[rev-vdW-DF2] transition state for diffusion of H into the Ni-terminated δ-Ni2Si(100) surface, axes b < a < c, 1.9 H atoms/nm², between its most stable site on the surface and that up to 2.15 Å deep: H height above the topmost atoms of the clean surface = -2.24 Å, minimum H–Ni interatomic distance = 1.62 Å, Bader charge on H = -0.14 e